{"compound": "rs-CaO (16-f.u. supercell, 8 Ca replaced with Be)", "system": "single SQS, relaxed to zero stress", "method": "PBEsol", "remark": "not checked against measurements; the rock-salt cell is probably only metastable; the rock-salt cell is partly reconstructed", "formation energy from 0.5 CaO (rock salt) + 0.5 BeO (wurtzite) [meV per formula unit]": 363.8}